Computed values

## Cs3As2Cl9 (P-3m1), neutral Cs vacancy (site 1 of 2), 28-atom cell, from the pure elements
PET-OMat-S (machine-learned potential) results
formation enthalpy: 4.3 eV

## tetragonal ordered Hf<sub>2</sub>Sn<sub>0.5</sub>Ge<sub>0.5</sub> (P4/mcc), H<sub>i</sub><sup>×</sup> defect, 24-atom cell, chemical potentials of the pure elements
r2SCAN results
formation enthalpy: -1.0 eV